At the AM05 level, Mo4CP (space group I422) (remark: doubtful: it includes the strain energy of another functional's geometry) shows a mixing energy relative to Mo2P and Mo2C in the I4/mcm structure of 126.1 meV per atom.